First-principles data

formula, space group, system, method, remark, result
the reaction cyclo[CH2CH2CH2CH2CH2]* → cyclo[CH2CH2CH2CH2CH]* + H* on Ir(100), -, -, rev-vdW-DF2, this method missed its lab check, barrier height from the adsorbed reactant to the transition state 0.39 eV; TS energy vs. gas-phase reactant -0.30 eV
amorphous ternary oxide containing gallium and zinc in a mole ratio of 1 to 1, -, "O atom (bonded to 2 Ga and 1 Zn at 1.87 to 1.97 Å), pristine, quenched model 5", DFT-r2SCAN, such values missed their lab check; a learned potential made the glass, nuclear quadrupole coupling constant C_Q of ¹⁷O 5.32 MHz; electric field gradient asymmetry parameter 0.15
(N_O + H) near the a-SiO2/a-InGaZnO4 interface (model 2), -, "in the amorphous InGaZnO4, 1.5 Å away from interface 1", DFT-HSE06, one site in one model; includes a wider rearrangement of the stack; a lower state of another sort isn't counted; an unsure charge correction; the passivant doesn't stay bonded at the defect; a nearby site is lower; its depth differs with its charge; not checked against measurements, "hydrogen binding energy with respect to interstitial H 5.0 Å into amorphous InGaZnO4 (positive = bound), Fermi level at the valence-band maximum of amorphous InGaZnO4 -0.15 eV; Eb (positive if bound) vs. interstitial H 5.0 Å into amorphous InGaZnO4, EF at mid-gap of amorphous InGaZnO4 -0.15 eV"
rock-salt magnesium monoxide, -, "(Ti_Mg + B_Mg) complex, charge +1, spin 1, about C1 symmetry, nucleus: O with 5 Mg at 2.08 to 2.12 Å and 1 Ti at 2.18 Å, 2.18 Å from the atom with the most spin", DFT-HSE06, -, ¹⁷O isotropic hyperfine coupling constant 0.01 MHz; A_dip(¹⁷O) (A∥ = A_iso + 2A_dip) -2.43 MHz; ¹⁷O quadrupole coupling constant 0.55 MHz; asymmetry parameter η 0.37; integrated spin magnetization in the atom's Voronoi volume 0.040 electrons; p-orbital spin population in the atom's PAW sphere 0.008 electrons
amorphous ternary oxide containing indium and gallium in a mole ratio of 3 to 1, -, "O atom (bonded to 4 In; 2.77 Å from the defect) (the lower in coupling of 2 such) at an O vacancy holding two H (charge +2; as one H on metal and a hydroxyl; the missing O was bonded to 3 In and 1 Ga; nearest metals In at 2.1 Å, Ga at 2.2 Å, In at 2.2 Å, In at 2.5 Å and In at 3.4 Å)", HSE06 on r²SCAN geometries, such values missed their lab check; a learned potential made the glass, nuclear quadrupole coupling constant C_Q of ¹⁷O -1.91 MHz
the gas-phase dissociative ionization e⁻ + La(NHMe)3 → La(NHMe)2 + NHMe⁺ (rearranged) + 2 e⁻, -, -, r²SCAN-D4//ωB97X-D3(BJ), not checked against measurements, thermodynamic energy threshold E_thr at 0 K 9.65 eV
aqueous cleavage of the Si-O bond of Si(OH)3-OSi(CH3)3 (a cluster model of a silylated oxide or low-k film) by H3PO4, -, "3 additional explicit water molecules, 1 M etchant, associative mechanism", ωB97M-V/C-PCM//B3LYP-D4, "this method missed its lab check; in ωB97M-V/SMD it lies below a neighboring minimum, so is no barrier from that side", free energy of the Si–O bond-forming transition state TS1 relative to the isolated reactants at 25 °C 58.4 kJ/mol; free energy of TS5 (Si-O bond breaking) at 25 °C with respect to the separated reactants 67.6 kJ/mol
pristine Mo(110) after an uptake of 1.2 H atoms nm⁻², -, "recoil ejection of MoH from the surface, outward-normal kick to the whole MoH group incl. shared ligands, 10 Mo-Mo and 2 H-Mo bonds to the surface, Mo 1.11 Å below the highest atom, 0.84 nm² cell, 0 K, single trajectory at 7.852 eV recoil", r²SCAN molecular dynamics, -, ΔE_pot at 143.29 fs 6.83 eV; ΔE_pot at 186.95 fs 7.01 eV; ΔE_pot at 236.82 fs 7.29 eV
CuAu-ordered Ga0.5Al0.5As, #115, "point defect Co_i, ordered alloy", r²SCAN with HSE06 band edges, a lower state may be missing; less sure for a partly filled d or f shell; a charge may not be stable, donor level (+/0) above Ev 1.64 eV; donor ionization energy (+/0) 0.21 eV; acceptor ionization energy (0/-) 1.74 eV; acceptor level (0/-) below Ec 0.11 eV
"AlAs (110) surface, otherwise clean", -, "reaction In(CH3)2* → InCH3* + CH3* (decomposition of an adsorbed fragment; the group's CH3 moves to a surface Al atom that is three or more bonds from its site, and its In atom bonds to a surface As atom that is two bonds from its site) at two bonded surface atoms (Al-CH3 and As-In(CH3)2), cell cross-section 1.36 nm² parallel to the surface", r²SCAN+rVV10, -, E_ZPE(TS) − E_ZPE(initial state) 0.00 eV; ZPE correction to the reaction energy 0.01 eV
CH3C(CH)OH adsorbed on Al-terminated NiAl(100), -, -, rev-vdW-DF2, "some starts fell apart, so it may be short-lived", adsorbate net charge from Bader charge analysis -0.91 e; change in work function due to adsorption of one adsorbate per 1.0 nm² -0.82 eV; highest adsorbate normal-mode frequency (harmonic approximation) 3529 1/cm
In2O3 in the amorphous state, -, "O atom (bonded to 4 In; 2.74 Å from the defect) at interstitial H (charge -1; as H on metal; nearest metals In at 1.8 Å, In at 2.0 Å, In at 3.1 Å, In at 3.2 Å and In at 3.2 Å)", DFT-r2SCAN, "not checked against measurements; a learned potential made the glass; usually not the lowest form at this charge; without the cell's charged background, about 0.2 eV higher per unit of positive charge; with the core hole its sign may differ", "initial-state oxygen 1s core-electron binding energy minus its mean value in the film without defects 0.08 eV; O 1s binding energy shift in the initial-state approximation, relative to the same atom without the defect -0.27 eV"
a Si dangling bond (backed by two Si and one Ge) near the interface of HfO2/SiO2 on Si0.5Ge0.5(001) strained to Si, -, "0.6 Å into the Si0.5Ge0.5 from interface 4, the lower (001) face of Si0.5Ge0.5 against SiO2, total charge +1, reaction: Si-H + H on an anion → bare Si + H2", HISS, one path at one site in one model; the reactants have a lower arrangement; the same calculation in HSE06 missed its lab check, "reactant-state energy relative to the separated neutral dangling bond, H2 gas molecule and hole at the top of the Si0.5Ge0.5 valence band -0.49 eV"
Ni3Al, Pm-3m, "L12 structure, in shear on (111) along [-1-12], other stresses relaxed", DFT-PBEsol, past the first instability in PBEsol, total magnetization per 4-atom cell under 17.5% shear strain 0.22 μB; total magnetization per 4-atom cell under 21% shear strain 0.00 μB; total magnetization per 4-atom cell under 24.5% shear strain 0.00 μB; total magnetization per 4-atom cell under 28% shear strain 0.00 μB; total magnetization per 4-atom cell under 31.5% shear strain 0.00 μB; total magnetization per 4-atom cell under 35% shear strain 0.00 μB
2H-moly disulfide, #194, "(V_S + Ti_Mo) complex, 2H polytype, at the measured lattice, charge -2, atom: Ti with 5 S at 2.37 to 2.39 Å, part of the defect", DFT-r2SCAN, the vacancy's electrons may be shared out unevenly, Ti Bader charge q (ground state) 1.53 e
Ni-Al compound Ni2Al3, #164, "suspended (11-20)-oriented film, 1.2 nm in thickness,, 6-atomic-layer-thick film", PBEsol on rescaled r²SCAN geometries, -, Fermi-level DOS per atom 0.385 states/(eV atom)
SiHCl3 adsorbed on Si-terminated C54-TiSi2(111) precovered with 8.8 CH3 per nm², -, 1.36 nm² cell, RPBE//rev-vdW-DF2, the same calculation in rev-vdW-DF2 missed its lab check on clean surfaces; the surface itself rearranges; may include a further rebuilding of the surface, "surface binding energy of the adsorbate, Eb (negative if bound) 0.27 eV"
SnS-type SnSiSSe monolayer with Si and S on top and Sn and Se on the bottom, -, "in a form that is relaxed from a start with the two planes slid opposite ways, and the metals close together between the chalcogens, on the polar form's lattice", DFT (LDA), "not checked against measurements; the gap closes away from the polar form, so it's sensitive to the k-mesh", total-energy difference E − E(polar) -377.36 meV per 4-atom cell
reaction Ti(CH3)2(Cp)* → Ti(CH3)2* + (Cp)* on N/Ti-terminated TiN(100), -, -, harmonic transition-state theory on r²SCAN+rVV10//rev-vdW-DF2, the same calculation in rev-vdW-DF2 missed its lab check on barriers; the saddle has no imaginary mode on a rigid slab, "log10 of the forward rate coefficient in s⁻¹ at 200 °C -3.8; log10 of the forward rate coefficient in s⁻¹ at 300 °C -0.6; log10 of the forward rate coefficient in s⁻¹ at 400 °C 1.6; log10 of the reverse rate constant in s⁻¹ at 300 °C, per site at unit coverages 7.6"
"HfO2 in the tetragonal P42/nmc structure with K replacing 6.25% of the cations, charge-balanced by vacancies on 4.69% of the O sites", -, "cell and ions relaxed to zero stress, single Hf30K2O61 SQS cell", DFT-PBEsol, "the same calculation in r2SCAN+rVV10 missed its lab check; the tetragonal cell is distorted, and is tetragonal only on average; the cell is held, and may deform if free", mean static dielectric constant at fixed strain 44.4; lowest principal static κ at fixed strain 23.6; intermediate principal value of the clamped static dielectric tensor 27.9; maximum principal value of the clamped static dielectric tensor (constant strain) 81.8
rutile SnO2, P42/mnm, "Mg on Sn's site, net spin 1 μB at charge -1 and 0 μB at charge -2", HISS + one-dimensional multiphonon theory with HSE06 coupling, "other routes probably dominate; such values missed their lab check badly, and real capture can be far faster", "direct multiphonon-emission cross section for conduction-band electron capture at room temperature, q = -1 3.7e-22 cm²"
P42/nmc ZrO2 with 3.12% of the anion sites occupied by N and 3.12% by Cl, -, "σ = 0, Zr32O60N2Cl2 supercell", DFT (LDA), "not checked against measurements; the tetragonal cell is distorted, and is tetragonal only on average", average ion-clamped dielectric constant ε∞ 5.68
"initially bare Rh(100), after adsorbing 20.9 F per nm²", -, "removal of one surface atom as RhF3(g), 1.15 nm² cell", r²SCAN+rVV10, "not checked against measurements; a rebuilt layer, which a real surface needn't reach; an upper bound; its electronic state is in doubt; r2SCAN+rVV10's magnetism here may be an artefact", "lowest removal energy found among the sites, with any ligands supplied by the surface 4.29 eV"
gas-phase ligand exchange Ru(Me-amd)2(CO)2 + BCl3 → Ru(Me-amd)Cl(CO)2 + BCl2N(C(CH3)(NCH3))(CH3), -, "Me-amd: N,N'-dimethylacetamidinate", ωB97X-D3(BJ) (ωB97X-V for some structures), -, reaction entropy change ΔS at 298 K and a pressure of 1 bar 29.7 J/(mol K); ZPE contribution to the enthalpy of reaction 1.9 kJ/mol